Simulation summary

compound & symmetry & method & remark & mixing enthalpy with respect to P4/mmm Ti$_3$NbPd$_2$ and P4/mmm Ti$_3$NbPt$_2$ [meV per atom] \\
\hline
Ti$_6$Nb$_2$PdPt$_3$ & I4mm, tetragonal & TPSS & doubtful: it includes the strain energy of another functional's geometry & -6.887 \\